Simulation summary

At the rev-vdW-DF2 level, Ru substituting for Ir (site 1 of 3) in Ir3PtGe4 in Pm (1 in 12) shows a D(E) averaged from about 0.4 eV below to about 0.4 eV above E_F of 0.406 states/eV per atom.

According to r2SCAN, the Cd_Mg defect in tetragonal Zn4Au3MgBa2 in P-4m2, no. 115 (1 out of 4) has a D(E) averaged from about 0.4 eV below to about 0.4 eV above E_F of 0.492 states/eV per atom.

At the optPBE-vdW level, the Zr_Sr defect (site 1 of 2) in rhombohedral GaCuSr2 in R3m, no. 160 (1 out of 14) shows a D(E) averaged from about 0.4 eV below to about 0.4 eV above E_F of 0.834 states/eV per atom.

At the LDA level, ScTiCu4In2 in P4/mmm shows a D(E) averaged from about 0.4 eV below to about 0.4 eV above E_F of 0.361 states/eV per atom.

According to HSE06, the Pb_Ag defect in cubic CuAgYCa in F-43m, no. 216 (1 out of 8) has a D(E) averaged from about 0.4 eV below to about 0.4 eV above E_F of 0.584 states/eV per atom.

According to r2SCAN, orthorhombic Zn2NiPd3 in Cmmm, no. 65 has a D(E) averaged from about 0.4 eV below to about 0.4 eV above E_F of 0.530 states/eV per atom, a spin polarisation near the Fermi level of -51.65 % and a maximum local spin moment of 0.764 μ_B.

At the MS-PBEl level, the neutral V_Sn defect in tetragonal ordered Ta0.5Nb0.5Sn2 in I4/mcm, no. 140 (supercell of 24 atoms) shows a D(E) averaged from about 0.4 eV below to about 0.4 eV above E_F of 0.591 states/eV per atom.

According to PBEsol, a neutral Ge vacancy in V6SnGe in Pm-3 (32-atom cell) has a D(E) averaged from about 0.4 eV below to about 0.4 eV above E_F of 1.285 states/eV per atom.

According to HLE17, the neutral V_Ni defect (site 2 of 5) in tetragonal GaNi14W in P4/mmm, no. 123 (supercell of 32 atoms) has a D(E) averaged from about 0.4 eV below to about 0.4 eV above E_F of 1.047 states/eV per atom, a spin polarisation near the Fermi level of -49.19 %, a cell spin magnetic moment of 8.445 μ_B and a maximum local spin moment of 0.692 μ_B.

At the PBEsol level, the neutral Ru_Na defect in trigonal RuNa2F6 in P-31m, no. 162 (supercell of 27 atoms) shows a D(E) averaged from about 0.4 eV below to about 0.4 eV above E_F of 0.465 states/eV per atom, a spin polarisation near the Fermi level of -85.79 %, a cell spin magnetic moment of 5 μ_B and a maximum local spin moment of 0.946 μ_B.

According to PBEsol, the neutral V_Cu defect (site 1 of 5) in orthorhombic Cu10HfY in Pmmm, no. 47 (supercell of 24 atoms) has a D(E) averaged from about 0.4 eV below to about 0.4 eV above E_F of 0.578 states/eV per atom.

At the PBEsol level, tetragonal Al2GaHf in I4/mmm, no. 139 shows a D(E) averaged from about 0.4 eV below to about 0.4 eV above E_F of 0.306 states/eV per atom.

At the HSEsol level, the Ag_Pt defect in rhombohedral PtMn3Nb2 in R-3m, no. 166 (1 out of 4) shows a D(E) averaged from about 0.4 eV below to about 0.4 eV above E_F of 0.553 states/eV per atom.

At the r2SCAN level, a vanadium substitutional on Ta in tetragonal Mo3WTa in I4mm, no. 107 (11.1% V substitution) shows a D(E) averaged from about 0.4 eV below to about 0.4 eV above E_F of 0.416 states/eV per atom.

According to WC, a vanadium substitutional on Zr (13-fold site) in tetragonal Zn2AgZr3 in P4/mmm, no. 123 (1 out of 12) has a D(E) averaged from about 0.4 eV below to about 0.4 eV above E_F of 0.894 states/eV per atom, a spin polarisation near the Fermi level of -0.93 % and a maximum local spin moment of 2.029 μ_B.

At the r2SCAN+D3(BJ) level, hexagonal hafnium(IV) telluride (HfTe2) in P6_3mc, no. 186 (remark: doubtful) shows a D(E) averaged from about 0.4 eV below to about 0.4 eV above E_F of 0.183 states/eV per atom.